Calculated properties

Compound; Symmetry; Method; Result
RbPtPb2; Cmcm; DFT-r2SCAN; "per-atom electron population of the occupied Rb(4p) states 6.0; DOS-weighted average of E − E_F over occupied Rb 4p states -12.27 eV; per-atom electron population of the occupied Pt(5d) states 9.1; DOS-weighted average of E − E_F over occupied Pt 5d states -2.77 eV; per-atom electron population of the occupied Pb(6s) states 1.7; DOS-weighted average of E − E_F over occupied Pb 6s states -8.33 eV"
ErPdPb; #189; DFT-r2SCAN; "per-atom electron population of the occupied Er(5d) states 2.0; DOS-weighted average of E − E_F over occupied Er 5d states -2.53 eV; per-atom electron population of the occupied Pd(4d) states 9.3; DOS-weighted average of E − E_F over occupied Pd 4d states -3.52 eV; per-atom electron population of the occupied Pb(6s) states 1.5; DOS-weighted average of E − E_F over occupied Pb 6s states -9.27 eV"